First-principles data

Ti4ScC5 (I4/m) was studied in r²SCAN, where its V/N equals 10.6 A^3/atom.